DFT results

Task: estimate the DFT (LDA) result for a 2D sheet of SbGaSe2S (bilayer, one layer rotated by 180°, Se directly above S).
Answer: calculated lowest direct bandgap 1.109 eV

Q: What does DFT-PBE give for HfScN2 in No. 129 (2/2 SL)?
A: The B_0 is 231 GPa.

Q: What does PBE+D3(BJ) give for a sheet of SnSSe (two layers, turned 180°, S over S) (remark: doubtful)?
A: The valence band maximum below the vacuum level is 5.77 eV.

Task: estimate the DFT (LDA) result for ZnCdTi2C2Se2 in No. 25 (2/2 SL).
Answer: mean atomic volume 17.7 A^3/atom

Task: estimate the DFT-PBEsol result for Ga4PAsBiSb in No. 8 (2/2 SL).
Answer: enthalpy of formation -0.12 eV per atom

Q: What does DFT-PBE give for NbWAlC in P63mc (remark: doubtful: it includes the strain energy of another functional's geometry)?
A: The enthalpy of formation is -0.31 eV per atom.

Task: estimate the DFT (r2SCAN) result for HfTiNb2N4 in No. 10.
Answer: enthalpy of formation -1.59 eV per atom

Task: estimate the DFT-PBE result for fcc palladium.
Answer: Drude ħω_p (rms average over x, y and z) 7.032 eV and directionally averaged resistivity–mean free path product 4.342 10⁻¹⁶ Ω m²
Experiment gives it a plasma energy of 5.67 eV (from infrared Drude fit, optical).